r2SCAN run on initially bare Si(100), with buckled dimers (p(2×2)), then modified (added HCl: 3.4 per nm²), recoil ejection of SiCl from the surface, kick along the outward normal to the group SiCl as a whole, which has 3 Si-Si bonds to the surface and whose Si lies 1.95 Å below the highest atom, 1.18 nm² cell at 0 K (remark: this method missed its lab check on differences between elements' cohesive energies) finished: ΔE for removal of neutral SiCl to infinity (all atoms frozen) = 6.29 eV